{"formula": "CuNi3O4", "sg": "Cmmm", "xc": "r²SCAN+U", "E_f [eV/atom]": -1.09}